formula & space group & functional & bulk modulus B$_{0}$ [GPa] \\
\hline
Pd6Pt & C2/m & GFN1-xTB (tight binding) & 152 \\